Relaxed structures from a DFT study of these cases:
- W on Ga's site with added H near the interface of amorphous HfO2 on amorphous InGaZnO4
- W on Ga's site near the interface of amorphous HfO2 on amorphous InGaZnO4

They can include metastable forms and reference structures, such as a clean host or a free molecule. Learned potentials proposed many of the starting structures, and made any amorphous part.

A periodic cell (Ga19HHf40In20O160WZn20, charge +2), relaxed in r2SCAN:
261
Lattice="11 0 0 0 11 0 0 0 26.3517" pbc="T T T"
O 7.917 1.049 0.065
O 6.082 8.394 0.107
In 1.748 9.287 0.274
O 4.444 5.71 0.443
O 5.197 0.11 0.505
Ga 0.854 4.337 0.741
O 3.479 8.257 0.687
In 9.568 2.139 0.937
O 10.339 5.563 0.853
Zn 5.248 2.059 1.034
O 0.228 7.93 1.129
O 7.627 9.779 1.525
Zn 7 7.507 1.606
O 7.201 5.43 1.673
In 1.887 1.039 1.925
In 4.872 9.572 1.85
In 9.704 9.567 1.869
O 0.765 10.273 1.865
O 0.749 2.846 2.013
O 1.851 5.375 1.984
Zn 7.282 0.601 2.066
O 3.656 2.164 2.206
Ga 9.008 5.503 2.239
In 3.664 6.595 2.218
O 8.809 7.46 2.293
O 6.63 2.426 2.396
Ga 0.683 6.779 2.506
O 9.294 0.795 2.615
O 9.225 3.65 2.688
O 5.385 7.747 2.791
Zn 2.942 3.776 2.918
Zn 6.209 4.243 2.899
O 3.22 10.442 2.85
O 2.022 7.829 3.144
O 5.859 10.869 3.408
O 4.514 4.887 3.466
O 10.469 5.928 3.634
Ga 1.633 9.614 3.587
Zn 4.245 0.947 3.712
In 0.11 3.851 3.831
Zn 8.098 2.486 3.87
O 10.349 9.294 3.939
O 1.23 0.622 4.081
O 7.683 6.017 4.533
In 9.13 7.622 4.509
In 10.184 0.394 4.568
O 2.009 4.036 4.612
In 5.815 7.235 4.769
Ga 6.842 10.419 4.867
O 6.745 3.358 5.049
O 3.709 6.838 4.968
O 7.315 8.697 4.994
O 8.142 0.785 5.163
O 10.24 2.612 5.234
O 3.738 1.76 5.377
In 3.706 4.823 5.545
O 2.044 9.415 5.46
Ga 7.277 4.878 5.924
Zn 5.419 2.226 6.036
In 2.002 0.677 6.058
Ga 3.011 8.006 6.15
O 5.968 0.157 6.343
O 5.688 5.717 6.381
O 9.975 7.504 6.444
O 10.97 10.773 6.459
O 4.746 8.553 6.724
Zn 0.408 8.814 6.669
Ga 7.755 1.066 7.031
Ga 10.678 3.022 6.974
O 0.145 4.741 7.368
O 8.35 4.968 7.437
O 1.85 7.377 7.419
Ga 4.831 10.23 7.446
Ga 9.856 6.069 7.525
O 3.385 4.391 7.568
O 1.021 1.899 7.667
O 6.487 2.339 7.672
O 3.1 10.82 7.673
O 9.205 2.205 7.83
Zn 5.651 7.123 7.75
O 8.425 10.565 7.827
Zn 1.832 5.53 8.011
In 10.339 0.338 8.375
O 7.151 7.618 8.833
O 0.632 9.472 8.77
In 7.814 3.527 8.958
O 5.502 10.598 9.131
Zn 2.14 2.222 9.168
Ga 4.278 4.565 9.242
O 4.543 6.48 9.213
Ga 2.356 10.039 9.185
Zn 5.486 1.554 9.297
O 10.307 6.555 9.306
In 7.549 9.53 9.448
O 3.982 2.71 9.709
Ga 0.111 8.111 9.902
O 3.592 8.89 9.905
O 6.136 4.599 9.991
O 2.465 5.344 10.043
O 2.277 0.435 10.346
O 7.008 2.115 10.328
O 10.046 0.457 10.411
Ga 3.234 7.094 10.473
In 6.347 6.684 10.563
O 9.032 3.951 10.663
O 9.656 8.904 10.742
H 9.892 9.895 10.738
Ga 9.658 5.667 10.822
O 1.352 2.712 10.92
Ga 4.805 9.944 10.887
O 1.493 7.795 11.077
In 7.994 0.502 11.284
Zn 0.661 0.763 11.441
O 6.102 8.73 11.407
Ga 1.698 4.392 11.521
O 8.242 6.539 11.594
Zn 6.681 3.412 11.723
O 5.016 0.476 11.848
In 3.437 1.837 11.752
O 0.087 5.253 11.908
O 4.523 6.686 11.902
O 3.369 3.935 12.296
In 9.746 3.199 12.55
O 3.142 9.243 12.622
In 8.764 8.342 12.721
O 0.474 9.933 12.671
O 7.847 2.053 12.845
O 10.737 1.489 13.021
Ga 4.339 5.26 13.04
W 1.528 8.494 13.015
O 8.373 10.368 13.077
O 6.127 4.525 13.196
Zn 5.532 8.174 13.204
O 10.691 7.57 13.326
O 2.157 6.663 13.386
O 2.571 1.038 13.475
O 0.963 3.827 13.733
Zn 7.637 5.806 13.785
O 9.268 4.71 13.905
O 7.239 7.633 13.92
Zn 10.06 10.839 13.879
Hf 0.354 5.738 14.107
Zn 3.565 10.443 14.243
Hf 1.184 2.011 14.549
Hf 7.056 1.135 14.552
O 5.207 2.169 14.759
O 4.581 8.606 14.822
O 4.394 5.559 14.87
O 1.77 8.718 14.876
O 0.321 0.173 15.449
Hf 5.765 4.029 15.396
O 8.435 0.107 15.546
O 10.325 2.553 15.562
O 7.581 2.801 15.575
Hf 3.279 7.171 15.622
O 5.726 10.886 15.607
O 1.709 5.844 15.754
O 10.206 5.982 15.812
O 7.235 5.359 15.901
O 2.424 2.498 16.036
Hf 9.199 4.203 16.025
O 3.09 10.785 16.115
Hf 4.354 1.36 16.542
Hf 9.717 0.992 16.671
Hf 5.761 9.095 16.651
Hf 1.244 9.795 16.802
O 4.771 3.529 17.006
O 7.432 8.134 17.037
O 10.669 8.258 17.128
O 4.625 7.489 17.186
O 2.198 7.921 17.271
O 0.107 4.195 17.388
Hf 0.545 6.4 17.362
Hf 1.996 3.427 17.769
O 8.673 4.69 17.885
Hf 7.236 6.07 17.894
O 10.582 10.656 17.894
O 5.781 1.292 18.015
Hf 9.057 8.838 18.221
O 9.327 2.03 18.323
O 3.401 2.043 18.427
O 2.226 10.298 18.443
O 2.19 5.304 18.53
O 5.202 9.683 18.526
O 8.057 10.573 18.534
O 6.011 4.994 18.881
O 0.967 2.269 19.006
Hf 3.442 8.466 18.976
Hf 5.288 3.099 19.083
Hf 10.143 3.759 19.241
O 8.322 7.186 19.2
O 10.707 6.034 19.27
Hf 6.339 0.192 19.772
Hf 9.707 0.474 19.754
O 1.532 7.948 19.766
Hf 2.599 0.771 19.851
O 9.941 9.189 20.016
O 6.899 2.417 20.133
O 3.936 6.974 20.233
O 8.725 4.666 20.398
Hf 1.56 5.968 20.374
O 4.632 1.207 20.461
O 3.214 9.85 20.626
O 0.599 0.21 20.704
O 4.346 3.845 20.743
O 9.758 2.266 20.812
O 0.538 4.193 20.818
Hf 9.34 6.508 20.925
O 8.119 0.175 20.984
Hf 0.693 9.175 21.177
O 6.025 9.816 21.434
O 2.374 2.038 21.485
Hf 7.666 3.487 21.679
Hf 4.559 5.672 21.74
O 0.154 7.057 21.766
O 8.05 7.759 21.849
Hf 0.476 2.374 21.894
O 6.534 5.215 22.056
O 2.481 5.864 22.149
Hf 4.226 2.337 22.351
Hf 4.209 9.331 22.366
Hf 7.955 9.708 22.399
O 2.119 8.707 22.627
O 10.116 9.533 22.621
O 8.934 5.478 22.792
O 4.091 0.256 22.905
O 6.245 2.456 22.878
O 5.038 7.396 22.945
O 4.159 4.26 23.243
O 8.787 2.837 23.278
O 0.613 0.848 23.474
Hf 7.262 6.667 23.476
Hf 1.524 6.99 23.527
O 0.47 3.436 23.58
O 8.525 0.059 24.029
O 7.21 8.714 24.074
O 3.31 2.126 24.354
Hf 9.699 4.396 24.382
Hf 10.425 10.44 24.427
O 6.142 0.322 24.597
Hf 7.367 1.984 24.579
O 0.077 6.029 24.605
O 4.007 9.289 24.556
O 5.88 5.848 24.803
O 2.963 6.366 24.755
O 0.621 8.633 24.92
Hf 4.153 0.278 24.966
Hf 1.225 2.053 25.027
Hf 3.988 4.341 25.229
O 8.496 6.334 25.166
Hf 4.611 7.43 25.339
O 8.216 3.62 25.601
O 5.564 3.093 25.768
Hf 7.289 10.009 25.78
O 10.738 3.303 25.945
Hf 10.134 7.262 25.885
O 9.297 9.232 25.908
O 10.827 0.78 25.961
O 2.255 3.697 26.047
O 2.396 0.374 26.15
Zn 6.821 4.843 26.224

A periodic cell (Ga19HHf40In20O160WZn20, charge +2), relaxed in r2SCAN:
261
Lattice="11 0 0 0 11 0 0 0 26.3517" pbc="T T T"
O 7.812 1.031 0.064
O 6.006 8.379 0.109
In 1.696 9.296 0.225
O 5.139 0.071 0.447
O 4.359 5.696 0.43
Ga 0.839 4.327 0.727
O 3.409 8.255 0.662
In 9.474 2.166 0.889
O 10.326 5.567 0.874
Zn 5.198 2.009 0.997
O 0.199 7.936 1.111
O 7.58 9.758 1.533
Zn 6.966 7.53 1.614
O 7.159 5.442 1.704
In 4.813 9.559 1.819
In 9.67 9.574 1.85
O 0.732 10.275 1.839
In 1.855 1.032 1.897
O 0.736 2.844 2.001
O 1.819 5.358 1.987
Zn 7.244 0.587 2.067
O 3.627 2.149 2.189
In 3.622 6.587 2.202
Ga 8.973 5.505 2.25
O 8.784 7.462 2.291
O 6.584 2.418 2.368
Ga 0.642 6.767 2.479
O 9.257 0.807 2.587
O 9.194 3.648 2.677
O 5.333 7.744 2.792
O 3.184 10.438 2.839
Zn 2.909 3.762 2.906
Zn 6.156 4.222 2.873
O 1.98 7.813 3.139
O 5.823 10.86 3.39
O 4.48 4.867 3.466
O 10.442 5.925 3.637
Ga 1.601 9.6 3.57
Zn 4.215 0.944 3.699
Zn 8.066 2.478 3.841
In 0.088 3.846 3.808
O 10.326 9.301 3.926
O 1.214 0.607 4.071
O 7.67 6.011 4.533
In 9.113 7.621 4.504
In 10.174 0.398 4.554
O 1.983 3.997 4.614
In 5.782 7.211 4.76
Ga 6.831 10.405 4.828
O 3.671 6.798 4.97
O 7.29 8.681 4.978
O 8.139 0.764 5.143
O 6.742 3.33 5.059
O 10.235 2.609 5.227
O 3.735 1.748 5.382
In 3.68 4.784 5.543
O 2.027 9.392 5.452
Ga 7.272 4.862 5.914
In 1.998 0.656 6.045
Zn 5.423 2.197 6.053
Ga 2.987 7.977 6.145
O 5.974 0.138 6.314
O 5.678 5.691 6.377
O 9.97 7.502 6.442
O 10.97 10.775 6.466
O 4.744 8.504 6.696
Zn 0.391 8.819 6.664
Ga 7.776 1.042 7.012
Ga 10.689 3.022 6.958
O 0.147 4.736 7.39
O 8.355 4.959 7.427
Ga 4.844 10.188 7.391
Ga 9.858 6.068 7.525
O 1.846 7.381 7.453
O 3.369 4.384 7.581
O 1.027 1.891 7.66
O 6.511 2.289 7.684
Zn 5.673 7.097 7.747
O 3.12 10.791 7.653
O 9.225 2.191 7.82
O 8.462 10.555 7.827
Zn 1.834 5.529 8.038
In 10.358 0.353 8.399
O 7.185 7.582 8.833
O 0.635 9.475 8.797
In 7.837 3.51 8.947
Zn 2.185 2.247 9.109
O 5.563 10.483 9.059
Ga 4.312 4.528 9.24
O 4.581 6.443 9.217
Ga 2.377 10.019 9.162
Zn 5.56 1.448 9.333
O 10.329 6.576 9.308
In 7.595 9.501 9.426
O 4.038 2.652 9.612
Ga 0.14 8.112 9.931
O 3.589 8.844 9.891
O 6.175 4.571 9.994
O 2.486 5.319 10.081
O 2.291 0.405 10.332
O 7.076 2.103 10.336
O 10.054 0.478 10.459
Ga 3.266 7.05 10.462
O 9.121 3.934 10.617
In 6.403 6.646 10.571
Ga 9.727 5.651 10.82
O 9.724 8.92 10.828
Ga 4.863 9.851 10.821
H 9.934 9.918 10.789
O 1.425 2.686 10.899
O 1.517 7.776 11.133
In 7.952 0.452 11.319
Zn 0.686 0.815 11.418
O 6.147 8.678 11.43
O 5.145 0.476 11.57
In 3.526 1.761 11.624
Ga 1.773 4.333 11.605
O 8.314 6.511 11.623
Zn 6.694 3.346 11.743
O 0.14 5.262 11.919
O 4.537 6.684 11.9
O 3.589 3.858 12.14
In 9.761 3.139 12.49
O 3.202 9.213 12.615
O 0.565 9.98 12.722
In 8.838 8.389 12.78
O 7.94 2.047 12.877
Ga 4.418 5.22 12.969
W 1.585 8.492 13.02
O 10.958 1.596 13.141
O 6.206 4.538 13.157
Zn 5.617 8.133 13.249
O 8.476 10.454 13.158
O 10.773 7.579 13.376
O 2.903 0.993 13.477
O 1.364 3.937 13.559
O 2.202 6.717 13.556
Zn 7.81 5.762 13.673
O 9.463 4.618 13.936
O 7.34 7.588 13.906
Zn 10.34 10.874 13.936
Hf 0.406 5.689 14.122
Zn 3.584 10.336 14.301
Hf 1.573 2.134 14.455
Hf 7.646 0.929 14.7
O 4.348 5.539 14.807
O 4.604 8.495 14.839
O 1.841 8.828 14.913
O 5.815 2.204 15.107
Hf 5.766 4.196 15.364
O 9.255 0.014 15.531
O 0.876 0.37 15.612
O 6.463 10.631 15.556
O 7.386 5.241 15.676
Hf 3.202 7.131 15.657
O 8.601 2.432 15.754
O 2.979 2.738 15.827
O 0.239 2.921 15.832
O 10.267 6.053 15.805
O 1.72 5.641 15.907
Hf 9.232 4.329 16.146
O 3.898 10.697 16.172
Hf 4.545 1.485 16.582
Hf 5.63 9.181 16.643
Hf 10.227 1.335 16.727
Hf 0.998 9.701 16.84
O 7.207 8 17.077
O 2.067 7.884 17.25
O 10.517 8.234 17.17
O 5.408 4.149 17.273
O 4.513 7.44 17.263
Hf 1.787 3.484 17.411
Hf 0.476 6.435 17.464
O 10.819 4.346 17.632
O 8.308 4.681 17.931
O 10.445 10.637 17.899
Hf 6.819 6.054 18.045
O 5.807 1.423 18.073
Hf 8.829 8.758 18.216
O 2.214 10.313 18.245
O 3.423 2.386 18.285
O 0.968 1.949 18.363
O 9.27 2.001 18.373
O 2.038 5.227 18.572
O 5.107 9.752 18.575
O 7.865 10.455 18.616
Hf 3.36 8.553 18.991
Hf 5.197 3.253 19.192
O 8.044 7.142 19.228
Hf 9.787 3.799 19.338
O 10.504 6.121 19.332
O 5.723 5.368 19.538
Hf 2.476 0.879 19.643
Hf 9.529 0.431 19.704
O 1.51 7.844 19.749
Hf 6.206 0.187 19.797
O 9.835 8.995 19.995
O 6.79 2.546 20.193
O 4.482 1.275 20.35
Hf 1.31 5.813 20.398
O 8.539 4.767 20.509
O 0.437 0.221 20.571
O 4.156 7.587 20.551
O 2.918 9.976 20.56
O 0.391 4.026 20.684
O 9.608 2.233 20.829
O 4.126 3.86 20.786
O 7.984 0.198 20.994
Hf 9.182 6.648 20.953
Hf 0.643 9.173 21.096
O 2.203 2.028 21.326
O 5.904 9.876 21.456
Hf 4.594 5.757 21.565
Hf 7.506 3.532 21.788
O 0.063 7.011 21.784
Hf 0.324 2.239 21.899
O 7.863 7.815 21.881
O 2.483 5.96 21.996
O 6.439 5.216 22.211
Hf 4.081 9.229 22.239
Hf 4.063 2.347 22.314
Hf 7.82 9.765 22.436
O 1.997 8.705 22.581
O 10.02 9.564 22.562
O 3.955 0.217 22.817
O 8.863 5.556 22.85
O 6.086 2.433 22.882
O 5 7.375 23.04
O 4.076 4.298 23.199
O 8.631 2.872 23.346
O 0.557 0.803 23.442
O 0.344 3.397 23.527
Hf 7.177 6.693 23.548
Hf 1.463 6.977 23.48
O 8.455 0.058 24.042
O 7.164 8.722 24.125
O 3.202 2.112 24.271
Hf 9.621 4.405 24.405
Hf 10.342 10.411 24.401
O 6.064 0.286 24.54
O 3.895 9.254 24.487
Hf 7.203 2.006 24.63
O 0.023 6.015 24.596
O 2.89 6.343 24.716
Hf 4.067 0.232 24.852
O 5.823 5.815 24.853
O 0.556 8.611 24.881
Hf 1.153 2.05 25.004
Hf 3.95 4.344 25.169
O 8.43 6.309 25.247
Hf 4.53 7.418 25.311
O 5.511 3.034 25.71
O 8.184 3.591 25.702
Hf 7.209 10.007 25.791
O 10.74 0.789 25.916
O 10.705 3.319 25.934
Hf 10.095 7.255 25.888
O 9.248 9.225 25.913
O 2.214 3.676 26.003
O 2.331 0.38 26.097
Zn 6.815 4.882 26.249

A periodic cell (Ga19HHf40In20O160WZn20, net moment 2 μB), relaxed in r2SCAN:
261
Lattice="11 0 0 0 11 0 0 0 26.3517" pbc="T T T"
O 7.814 1.041 0.051
O 6.003 8.377 0.095
In 1.69 9.291 0.227
O 5.127 0.074 0.434
O 4.35 5.696 0.41
O 3.409 8.255 0.648
Ga 0.813 4.326 0.715
O 10.287 5.548 0.836
In 9.481 2.162 0.906
Zn 5.192 2.013 1.005
O 0.208 7.913 1.1
O 7.559 9.774 1.519
Zn 6.949 7.531 1.615
O 7.143 5.448 1.701
In 4.806 9.569 1.818
O 0.719 10.266 1.824
In 1.837 1.03 1.906
In 9.655 9.58 1.851
O 0.692 2.828 1.97
O 1.8 5.358 1.964
Zn 7.245 0.601 2.077
O 3.609 2.151 2.179
Ga 8.959 5.512 2.238
In 3.622 6.583 2.193
O 8.78 7.476 2.252
O 6.587 2.429 2.353
Ga 0.65 6.775 2.489
O 9.259 0.785 2.576
O 9.178 3.65 2.665
O 5.322 7.756 2.789
O 3.171 10.438 2.832
Zn 2.917 3.768 2.908
Zn 6.17 4.228 2.924
O 1.99 7.822 3.126
O 4.47 4.898 3.434
O 5.807 10.871 3.378
O 10.427 5.935 3.613
Ga 1.589 9.602 3.584
Zn 4.197 0.945 3.708
In 0.078 3.849 3.795
Zn 8.067 2.496 3.867
O 10.322 9.3 3.919
O 1.2 0.597 4.064
O 7.658 6.022 4.501
In 9.098 7.628 4.498
In 10.16 0.398 4.568
O 1.971 4.007 4.591
In 5.75 7.237 4.773
Ga 6.811 10.424 4.827
O 6.711 3.363 5.035
O 3.635 6.794 4.999
O 7.279 8.699 4.956
O 8.118 0.784 5.13
O 10.216 2.612 5.204
O 3.709 1.75 5.378
In 3.687 4.768 5.546
O 1.996 9.38 5.463
Ga 7.268 4.886 5.903
In 1.978 0.675 6.06
Zn 5.378 2.24 6.087
Ga 2.965 7.977 6.183
O 5.956 0.155 6.307
O 5.688 5.729 6.375
O 9.964 7.522 6.43
O 10.953 10.813 6.483
O 4.738 8.512 6.691
Zn 0.359 8.861 6.683
Ga 10.674 3.044 6.939
Ga 7.753 1.064 7.01
O 0.143 4.763 7.352
O 8.34 4.979 7.418
Ga 4.843 10.196 7.398
Ga 9.842 6.081 7.511
O 1.832 7.416 7.52
O 3.365 4.4 7.589
O 3.112 10.779 7.643
O 1.016 1.93 7.659
O 6.482 2.298 7.694
O 9.193 2.229 7.774
Zn 5.687 7.118 7.757
O 8.464 10.583 7.816
Zn 1.829 5.533 8.038
In 10.334 0.416 8.442
O 0.591 9.531 8.812
In 7.821 3.52 8.949
O 7.194 7.601 8.855
Zn 2.159 2.26 9.132
O 5.585 10.466 9.055
O 4.591 6.453 9.218
Ga 2.363 10.023 9.157
Ga 4.31 4.525 9.25
O 10.29 6.593 9.29
Zn 5.553 1.433 9.4
In 7.609 9.527 9.438
O 4.028 2.655 9.613
Ga 0.161 8.098 9.89
O 3.592 8.861 9.88
O 6.165 4.57 10.016
O 2.503 5.306 10.077
O 2.276 0.43 10.296
O 7.107 2.089 10.337
O 10.055 0.918 10.443
Ga 3.265 7.056 10.445
O 9.117 3.977 10.593
In 6.397 6.654 10.582
Ga 9.723 5.682 10.824
Ga 4.852 9.861 10.832
O 1.45 2.693 10.953
O 9.839 8.853 10.971
O 1.539 7.742 11.074
In 8.112 0.449 11.266
Zn 0.691 0.761 11.438
H 10.405 9.538 11.438
O 5.11 0.523 11.498
O 6.136 8.696 11.455
In 3.489 1.778 11.63
Ga 1.793 4.358 11.614
O 8.297 6.502 11.652
Zn 6.694 3.3 11.759
O 0.145 5.276 11.916
O 4.537 6.696 11.903
O 3.604 3.875 12.153
In 9.798 3.102 12.399
O 0.5 10.021 12.543
O 3.211 9.283 12.619
O 7.97 2.027 12.867
In 8.829 8.346 12.85
Ga 4.41 5.243 12.985
W 1.629 8.459 12.975
O 8.498 10.433 13.142
O 10.969 1.609 13.194
O 6.199 4.513 13.163
Zn 5.617 8.14 13.26
O 10.798 7.587 13.435
O 2.917 1.016 13.508
O 1.388 3.955 13.567
Zn 7.822 5.71 13.645
O 2.23 6.684 13.606
O 9.482 4.571 13.919
O 7.319 7.533 13.94
Zn 10.425 10.816 13.911
Hf 0.409 5.691 14.118
Hf 1.573 2.155 14.447
Zn 3.47 10.313 14.352
Hf 7.704 0.879 14.663
O 4.363 5.537 14.828
O 4.623 8.462 14.863
O 1.881 8.849 14.975
O 5.841 2.175 15.113
Hf 5.776 4.174 15.342
O 6.561 10.554 15.527
O 9.335 10.976 15.493
Hf 3.171 7.135 15.648
O 0.934 0.386 15.657
O 7.403 5.195 15.67
O 8.629 2.378 15.758
O 2.994 2.758 15.838
O 0.25 2.925 15.85
O 10.262 6.023 15.807
O 1.718 5.604 15.941
Hf 9.25 4.285 16.123
O 3.987 10.707 16.174
Hf 4.553 1.513 16.581
Hf 5.634 9.176 16.618
Hf 10.259 1.306 16.715
Hf 1 9.666 16.82
O 7.205 7.967 17.078
O 10.5 8.212 17.157
O 5.423 4.127 17.266
O 4.485 7.47 17.292
O 2.043 7.846 17.276
Hf 1.795 3.487 17.41
Hf 0.462 6.414 17.459
O 10.823 4.332 17.647
O 8.321 4.657 17.921
O 10.441 10.614 17.902
Hf 6.834 6.028 18.026
O 5.815 1.42 18.077
Hf 8.825 8.741 18.206
O 2.236 10.291 18.221
O 3.429 2.388 18.296
O 0.982 1.934 18.365
O 9.284 1.983 18.366
O 2.043 5.213 18.591
O 5.117 9.747 18.584
O 7.865 10.44 18.606
Hf 3.369 8.536 18.966
Hf 5.206 3.253 19.192
O 8.045 7.123 19.223
Hf 9.779 3.781 19.331
O 10.505 6.12 19.335
O 5.722 5.366 19.523
Hf 2.475 0.868 19.625
Hf 9.527 0.419 19.69
Hf 6.195 0.163 19.779
O 1.52 7.838 19.766
O 9.832 8.967 19.993
O 6.802 2.571 20.196
O 4.492 1.273 20.351
Hf 1.304 5.807 20.397
O 8.539 4.765 20.499
O 0.436 0.209 20.558
O 4.157 7.588 20.551
O 2.911 9.977 20.558
O 0.383 4.019 20.684
O 9.608 2.218 20.826
O 4.125 3.861 20.781
Hf 9.181 6.647 20.943
O 7.978 0.186 20.978
Hf 0.647 9.168 21.087
O 2.203 2.019 21.313
O 5.9 9.868 21.458
Hf 4.585 5.761 21.555
Hf 7.509 3.549 21.794
O 0.056 7.005 21.79
Hf 0.324 2.236 21.89
O 7.863 7.813 21.878
O 2.477 5.961 21.995
O 6.428 5.226 22.2
Hf 4.074 9.23 22.228
Hf 4.062 2.345 22.304
Hf 7.82 9.765 22.43
O 1.989 8.707 22.583
O 10.014 9.563 22.555
O 3.952 0.22 22.81
O 8.846 5.536 22.837
O 6.083 2.445 22.879
O 4.99 7.376 23.035
O 4.067 4.298 23.191
O 8.633 2.864 23.346
O 0.554 0.797 23.432
O 0.34 3.394 23.516
Hf 7.169 6.696 23.543
Hf 1.451 6.979 23.477
O 8.449 0.053 24.034
O 7.153 8.726 24.116
O 3.195 2.114 24.261
Hf 9.606 4.41 24.41
Hf 10.336 10.406 24.396
O 6.057 0.296 24.535
O 3.892 9.257 24.477
Hf 7.198 2.016 24.63
O 0.013 6.015 24.59
O 2.88 6.344 24.707
Hf 4.059 0.234 24.848
O 5.818 5.815 24.842
O 0.547 8.61 24.876
Hf 1.142 2.044 24.996
Hf 3.93 4.343 25.159
O 8.423 6.325 25.221
Hf 4.526 7.419 25.302
O 5.493 3.038 25.708
O 8.153 3.615 25.682
Hf 7.2 10.015 25.786
O 10.734 0.78 25.903
O 10.684 3.305 25.913
Hf 10.084 7.255 25.888
O 9.239 9.226 25.908
O 2.191 3.682 25.985
O 2.323 0.379 26.084
Zn 6.766 4.871 26.264
